| Crystal | Symmetry | System | Method | Result |
|---|---|---|---|---|
| Hf3 In1 N4 | Pm3̄m, no. 221 | - | PET-OMAD-S (machine-learned potential) | aggregate shear-wave velocity V_S 3.220 km s⁻¹; Debye temperature from elastic constants 468.6 K |
| Rb2MgSiS4 | I-42m | - | DFT-HSE06 | a-axis length 8.041 Å; unit-cell edge length c 6.411 Å; density 2.817 g cm⁻³; average nearest-neighbor distance 2.456 Å |
| Ag1 In3 La2 | P3m1, no. 156 | - | DFT-PBEsol | Poisson's ratio ν_H in the Hill approximation 0.253; polycrystalline P-wave velocity 3.795 km s⁻¹; aggregate shear-wave velocity V_S 2.182 km s⁻¹; Debye temperature from elastic constants 241.6 K |
| N1 Sc1 Sn1 Ti1 | P6̄m2, no. 187 | - | SevenNet-0 (machine-learned potential) | B_0 142 GPa |
| V2Au | C2/m | - | DFT-PBEsol | computed VBM–CBM gap 0.00 eV |
| Ti2Si2O7 | C2/m | - | AM05 | magnetic moment per atom 0.15 Bohr magnetons per atom |
| Co1 Fe2 Ir6 | P3̄1m, no. 162 | - | r2SCAN+SOC | magnetic moment per atom 0.90 Bohr magnetons per atom |
| S1 Se1 W1 | P3̄m1, no. 164 | under biaxial strain of -1.6% in the (0001) plane | rev-vdW-DF2 | energy difference ΔE with respect to the unstrained lattice 8.713 meV per atom; mean in-plane stress σ_∥ (positive = tensile) -4.349 GPa |